PBEsol ΔSCF on r2SCAN+rVV10 geometries gives an S atom (in ClOS; bonded to O and Cl, and to O of the surface) of reacted SOCl2 (split into ClOS (on O and Zr) and Cl (on Zr)) on bare, unpassivated (-111) surface of the monoclinic polymorph of ZrO2 (adsorption density 0.75 nm⁻²) (remark: not checked against measurements; other products may be lower; less sure, as electrons probably drifted into a level that the hole pulls down) a S 2p3/2 core-level shift relative to S bonded to O and 2 Cl in gas-phase SOCl2 of -2.01 eV. PBEsol ΔSCF on r2SCAN+rVV10 geometries gives an S atom (in C2H5S; bonded to C, and to 2 Y of the surface) of reacted EtSH (split into C2H5S (on Y) and H (on O)) on hydroxylated bixbyite Y2O3(111) surface with 3.1 bridging OH groups per nm² (adsorption density 0.52 nm⁻²) (remark: not checked against measurements; other products may be lower) a S 2p3/2 XPS chemical shift with respect to gaseous ethanethiol (S bonded to H and C) of -3.78 eV.